Simulation summary

transition-state theory on HSE06-D3(BJ)//r²SCAN+rVV10 predicts that the reaction Mo(CO)6 → MoC6O6(NH2)* (in which the surface's Si-N bond parts, with what it took from the surface in brackets) at a full inhibitor layer of benzotriazole (bound by benzotriazole + NH2* → C6H4N3* + NH3; 3.4 per nm²), less one molecule per cell, on amorphous Si3N4 with 4.3 NH2 and 4.3 NH per nm² (1.16 nm² cell, gas at 10 Pa) (remark: not checked against measurements; from a constrained structure, not a true saddle; its edge-sharing tetrahedra may be unusually reactive; one patch of a glass that a learned potential made; the slab has a lower form; with estimated vibrations) has a common logarithm of the forward reaction rate coefficient (per second, from the adsorbed state) at 250 °C of -23.8. transition-state theory on rev-vdW-DF2//r²SCAN+rVV10 predicts that the reaction O-H* + HfCp2Cl2 → O-Hf(C5H5)Cl2* + CpH (HfCp2Cl2 = dichlorobis(cyclopentadienyl)hafnium) on amorphous HfO$_{2}$ film surface with an areal OH density of 6.7/nm² (lateral cell area 1.19 nm², under 10 Pa of gas) (remark: this method missed its lab check on sticking probabilities; one patch of a glass that a learned potential made; with estimated vibrations) has a common logarithm of the forward reaction rate coefficient (per second, from the adsorbed state) at 250 °C of 4.3. transition-state theory on optB88-vdW//r²SCAN+rVV10 predicts that the reaction [C2F3O2]* + MoO2Cl2 → Cl* + [C2F3O2]MoO2Cl* at a full inhibitor layer of CF3COOH (bound by CF3COOH + OH* → C2O2F3* + H2O; 3.6 per nm²), less one molecule per cell, on amorphous Al$_{2}$O$_{3}$ film surface with an areal OH density of 7.2/nm² (lateral cell area 1.11 nm², under 10 Pa of gas) (remark: not checked against measurements; one patch of a glass that a learned potential made; the slab has a lower form; with estimated vibrations) has a common logarithm of the forward reaction rate coefficient (per second, from the adsorbed state) at 400 °C of 0.7. transition-state theory on rev-vdW-DF2//r²SCAN+rVV10 gives the reaction Hf(NEtMe)4 → Hf(NEtMe)3* + NEtMe* (Hf(NEtMe)4 = tetrakis(ethylmethylamido)hafnium) at a full inhibitor layer of pyridine (bound by pyridine → pyridine*; 2.5 per nm²) on clean Ru(0001) (lateral cell area 1.57 nm², under 10 Pa of gas) (remark: not checked against measurements; an unconfirmed saddle; the inhibitors move aside, over an unknown barrier; with estimated vibrations) a common logarithm of the forward reaction rate coefficient (per second, from the adsorbed state) at 250 °C of 4.3. transition-state theory on HSE06-D3(BJ)//r²SCAN+rVV10 gives the reaction O-H* + MoCl5 → O-MoCl4* + HCl at a full inhibitor layer of ethanol (bound by EtOH + OH* → C2H5O* + H2O; 3.4 per nm²) on amorphous SiO$_{2}$ film surface with an areal OH density of 4.1/nm² (lateral cell area 1.45 nm², under 10 Pa of gas) (remark: not checked against measurements; one patch of a glass that a learned potential made; the slab has a lower form; with estimated vibrations) a common logarithm of the forward reaction rate coefficient (per second, from the adsorbed state) at 400 °C of -2.4. transition-state theory on rev-vdW-DF2//r²SCAN+rVV10 gives the reaction Ru(chd)(CO)3 → Ru(chd)(CO)2* + CO* (Ru(chd)(CO)3 = tricarbonyl(1,3-cyclohexadiene)ruthenium) at a full inhibitor layer of butanethiol (bound by BuSH → C4H9S* + ½ H2; 5.6 per nm²) on bare TiN(100) (1.78 nm² cell, gas at 10 Pa) (remark: not checked against measurements; from a constrained structure, not a true saddle; its electronic state is in doubt; the reference layer relaxed to a lower form; with estimated vibrations) a common logarithm of the forward reaction rate coefficient (per second, from the adsorbed state) at 250 °C of -56.9. transition-state theory on HSE06-D3(BJ)//r²SCAN+rVV10 gives the reaction [C5H7O2]* + Ru(tmm)(CO)3 → [C5H7O2]Ru(tmm)(CO)2* + CO (Ru(tmm)(CO)3 = tricarbonyl(trimethylenemethane)ruthenium) at a full inhibitor layer of acetylacetone (enol) (bound by Hacac + OH* → C5H7O2* + H2O; 3.1 per nm²) on amorphous Ta2O5 with 4.7 OH per nm² (1.27 nm² cell, gas at 10 Pa) (remark: not checked against measurements; an unconfirmed saddle; one patch of a glass that a learned potential made; the slab has a lower form; with estimated vibrations) a common logarithm of the forward reaction rate coefficient (per second, from the adsorbed state) at 250 °C of -8.6. transition-state theory on HSE06-D3(BJ)//r²SCAN+rVV10 gives the reaction Si-H* + Si3H8 → Si-SiH(SiH3)2* + H2 on Si(100)-(2×1), with one H on each dimer atom (1.18 nm² cell, gas at 10 Pa) (remark: r2SCAN+rVV10 missed its lab check on sticking probabilities; with estimated vibrations) a common logarithm of the forward reaction rate coefficient (per second, from the adsorbed state) at 250 °C of -8.6. transition-state theory on rev-vdW-DF2//r²SCAN+rVV10 gives the reaction HfCl4 → HfCl3* + Cl* at a full inhibitor layer of (dimethylamino)trimethylsilane (bound by SiMe3(NMe2) + H* → SiC3H9* + C2H7N; 3.4 per nm²) on amorphous InGaZnO$_{4}$ film surface with an areal OH density of 6.9/nm² (lateral cell area 1.16 nm², under 10 Pa of gas) (remark: not checked against measurements; from a constrained structure, not a true saddle; one patch of a glass that a learned potential made; the slab has a lower form; with estimated vibrations) a common logarithm of the forward reaction rate coefficient (per second, from the adsorbed state) at 250 °C of -4.2. transition-state theory on rev-vdW-DF2//r²SCAN+rVV10 gives the reaction Hf(NEtMe)4 → Hf(NEtMe)3* + NEtMe* (Hf(NEtMe)4 = tetrakis(ethylmethylamido)hafnium) at a full inhibitor layer of pyridine (bound by pyridine → C5H4N* + ½ H2; 4.7 per nm²), less one molecule per cell, on clean Cu(111) (lateral cell area 1.48 nm², under 10 Pa of gas) (remark: not checked against measurements; from a constrained structure, not a true saddle; with estimated vibrations) a common logarithm of the forward reaction rate coefficient (per second, from the adsorbed state) at 250 °C of -19.5. transition-state theory on optB88-vdW//r²SCAN+rVV10 gives the reaction [C7H18NSi]* + Hf(NMe2)4 → NMe2* + [C7H18NSi]Hf(NMe2)3* (Hf(NMe2)4 = tetrakis(dimethylamido)hafnium) at a full inhibitor layer of (diethylamino)trimethylsilane (bound by SiMe3(NEt2) → SiC7H18N* + ½ H2; 2.0 per nm²) on clean W(110) (lateral cell area 1.48 nm², under 10 Pa of gas) (remark: not checked against measurements; an unconfirmed saddle; its electronic state is in doubt; with estimated vibrations) a common logarithm of the forward reaction rate coefficient (per second, from the adsorbed state) at 250 °C of -13.2. transition-state theory on optB88-vdW//r²SCAN+rVV10 gives the reaction MoCl5 → MoCl4* + Cl* on amorphous WO$_{3}$ slab with a surface OH density of 4.1 per nm², modeling the native oxide on tungsten (lateral cell area 1.46 nm², under 10 Pa of gas) (remark: r2SCAN+rVV10 missed its lab check on sticking probabilities; one patch of a glass that a learned potential made; the saddle may be that of another motion; with estimated vibrations) a common logarithm of the forward reaction rate coefficient (per second, from the adsorbed state) at 250 °C of 7.6. transition-state theory on optB88-vdW//r²SCAN+rVV10 predicts that the reaction Ru(tmm)(CO)3 → Ru(tmm)(CO)2* + CO (Ru(tmm)(CO)3 = tricarbonyl(trimethylenemethane)ruthenium) at a full inhibitor layer of trimethoxy(propyl)silane (bound by Si(nPr)(OMe)3 + H* → SiC5H13O2* + CH4O; 2.0 per nm²), less one molecule per cell, on amorphous TiO$_{2}$ film surface with an areal OH density of 4.1/nm² (lateral cell area 1.46 nm², under 10 Pa of gas) (remark: not checked against measurements; an unconfirmed saddle; one patch of a glass that a learned potential made; with estimated vibrations) has a common logarithm of the forward reaction rate coefficient (per second, from the adsorbed state) at 250 °C of -6.8. transition-state theory on optB88-vdW//r²SCAN+rVV10 predicts that the reaction O-H* + Mo(NtBu)2(NMe2)2 → O-Mo(NtBu)(NHtBu)(NMe2)2* (Mo(NtBu)2(NMe2)2 = bis(tert-butylimido)bis(dimethylamido)molybdenum) on hydroxylated m-ZrO$_{2}$($\bar{1}$11) surface (4.5 bridging OH/nm²) (lateral cell area 1.33 nm², under 10 Pa of gas) (remark: r2SCAN+rVV10 missed its lab check on sticking probabilities; includes a rearrangement of the surface) has a common logarithm of the forward reaction rate coefficient (per second, from the adsorbed state) at 250 °C of 9.8.